Computed values

r2SCAN gives the yttrium indium aluminum nitride YInAlN3 (P3m1, trigonal) an electron effective mass of 0.47 mₑ.
LDA gives zirconium(III) chloride (P63/mcm, hexagonal) (remark: doubtful) a density of states within about 0.2 eV of the Fermi energy of 0.412 states/eV per atom.
rev-vdW-DF2 gives the lead cadmium chloride Pb2CdCl6 (P3m1, trigonal) (remark: doubtful) a lattice constant c of 17.33 angstrom.
PBE+U predicts that the gadolinium aluminum germanide Gd2AlGe6 (C2/m, monoclinic) has a length of lattice vector a of 8.412 angstrom, a unit-cell parameter b of 8.645 angstrom, a lattice constant c of 10.59 angstrom and a cell angle beta (conventional cell) of 102.1 degrees.
PBEsol predicts that the hafnium titanium silicide HfTiSi4 (Amm2, orthorhombic) (uniaxial strain ε = -1% along [100]) has a largest Hf–ligand distance in the first coordination shell of 2.977 angstrom and a mean lateral strain ε_lat of 0.295 %.
PBEsol predicts that the barium potassium sulfide BaK2S2 (P-3m1, trigonal) (remark: doubtful) has a direction-averaged hole mass mh (harmonic mean) of 2.474 mₑ.
PET-OMat-S (machine-learned potential) gives Y2ZnP2Br2 (R3m) a C44 of 10.17 GPa, a polycrystalline Poisson's ratio ν (Hill average) of 0.352, a longitudinal sound speed in the polycrystalline material of 3.552 km s⁻¹, a polycrystalline shear wave velocity of 1.697 km s⁻¹ and a Debye characteristic temperature from elastic data of 186.9 K.
MACE-MPA-0 (machine-learned potential) predicts that the strontium hafnium ruthenium oxide Sr3HfRuO7 (I4mm, tetragonal) has an atomic volume of 14.3 A^3/atom.
revPBE gives α-calcium difluoride (applied [001]–[110] shear of +6.75%) an electron effective mass of 0.56 mₑ.
HSE06 predicts that the cadmium tin telluride CdSnTe2 (P4mm, tetragonal) has a calculated band gap of 0.00 eV.
PBE gives LaNiCd (Pnma) a length of lattice vector a of 7.729 angstrom, a unit-cell parameter b of 4.088 angstrom and a lattice constant c of 16.93 angstrom.
PBEsol predicts that Hf2ZrSe3Te3 (P3m1) (-1% biaxial strain in the (0001) plane) has a density of states within about 0.2 eV of the Fermi energy of 0.271 states/eV per atom.
PET-OMat-S (machine-learned potential) predicts that the sodium chromium selenide NaCrSe2 (R-3m, rhombohedral) (applied [0001]–[1-100] shear of +1.5%) has a lowest optical phonon frequency at Γ (imaginary shown as negative) of 110.0 cm-1.
PBEsol predicts that the indium gallium aluminum phosphide In4GaAlP6 (Cm, monoclinic) (uniaxial strain ε = -3% along [100]) has an atomic volume of 23.3 A^3/atom.
PBE predicts that Sb4AlP5 (R3m, rhombohedral) has a calculated band gap of 0.19 eV.
PBE gives In2TeS (Ima2, orthorhombic) a calculated band gap of 0.00 eV.
PET-OMat-S (machine-learned potential) predicts that TaNbN2 (Imm2) has an atomic volume of 11.0 A^3/atom.
PBE gives GeSiO4 (P21/c, monoclinic) (uniaxial strain ε = -1% along [100]) a largest O–ligand distance in the first coordination shell of 1.909 angstrom and a mean lateral strain ε_lat of 0.256 %.
optB88-vdW predicts that the tantalum molybdenum sulfide TaMoS4 (Pm, monoclinic) has a density of states within about 0.2 eV of the Fermi energy of 0.444 states/eV per atom.
PBE gives the titanium vanadium iodide TiVI6 (P-31m, trigonal) (+1% axial strain along [0001] at fixed cross-section) a magnetic moment of 0.33 μB per atom.
PET-OMat-S (machine-learned potential) gives gamma′-Fe4C (Pm-3m) (+2.4% uniaxial strain along [110], other dimensions held) a ΔE vs. the undeformed cell of 4.483 meV per atom and an axial stress under uniaxial loading (tensile positive) of 5.517 GPa.
LDA predicts that Ti6FeTeS (P-6) (on the lattice of Zr6FeTeS) has a density of states within about 0.2 eV of the Fermi energy of 1.384 states/eV per atom.
PBEsol predicts that MnP-type WP (Pnma) (at 3 GPa) has a density of states within about 0.2 eV of the Fermi energy of 0.409 states/eV per atom.
LDA predicts that an atomically thin sheet of WHfS3Se (remark: doubtful) has a work function φ of 6.21 eV.